First-principles data

[GFN1-xTB (tight binding)] wurtzite InAs [P63mc], +0.5% biaxial strain in the (11-20) plane: lowest optical phonon at the zone centre (negative if imaginary) = 16.33 cm⁻¹
[DFT (PBEsol)] Ca4GeBr4 [P-43m]: lowest optical phonon at the zone centre (negative if imaginary) = 45.62 cm⁻¹
[DFT (PBE)] Rh2S3 [R-3c], at p = 3 GPa: lowest optical phonon at the zone centre (negative if imaginary) = 161.3 cm⁻¹
[DFT (PBEsol)] Ba3ZrHf2O9 [P4/mmm], -0.5% biaxial strain in the (001) plane: lowest optical phonon at the zone centre (negative if imaginary) = 68.67 cm⁻¹, mean electronic relative permittivity = 4.796, long-wavelength refractive index (mean over directions) = 2.190, birefringence (extraordinary less ordinary index) = -0.004